Calculated properties

[SevenNet-0 (machine-learned potential)] B20 CoGe (P213) (remark: without LO-TO splitting): highest Γ-point phonon frequency = 273 1/cm